When cubic Sc₂IrCo [Fm3̄m] is calculated with LAK, the density of states within about 0.2 eV of the Fermi energy is 0.287 states/eV per atom, the Fermi velocity averaged over the Fermi surface is 4.535 10⁵ m/s, the spin polarization near the Fermi level is 9.44 % and the maximum spin magnetic moment on a single atom is 1.460 Bohr magnetons.